Simulation summary

DFT-r2SCAN run on NaAgCuF6 (space group P4_2nm) finished: electron density of states mass = 3.2 m_e, effective density of conduction states at 300 K = 1.4e+20 per cm³, distance to the next conduction band of its spin = 0.49 eV, hole mass = 6.1 m_e, hole density of states mass = 9.7 m_e, effective density of valence states at 300 K = 7.5e+20 per cm³
r2SCAN+rVV10 run on HgHfS2 (space group P3m1) finished: electron density of states mass = 1.3 m_e, effective density of conduction states at 300 K = 3.7e+19 per cm³, distance to the next conduction band = 1.82 eV, hole mass = 0.74 m_e, hole density of states mass = 1.3 m_e, effective density of valence states at 300 K = 3.8e+19 per cm³
DFT-r2SCAN run on Cu2SiS3 (space group Cmc2_1) finished: electron density of states mass = 1.5 m_e, effective density of conduction states at 300 K = 4.8e+19 per cm³, distance to the next conduction band = 0.30 eV, hole mass = 0.85 m_e, hole density of states mass = 1.3 m_e, effective density of valence states at 300 K = 3.9e+19 per cm³
r2SCAN+rVV10 run on Fr2RbAlCl6 (space group Fm-3m) finished: electron density of states mass = 0.37 m_e, effective density of conduction states at 300 K = 5.7e+18 per cm³, distance to the next conduction band = 0.91 eV, hole mass = 4.0 m_e, hole density of states mass = 13 m_e, effective density of valence states at 300 K = 1.1e+21 per cm³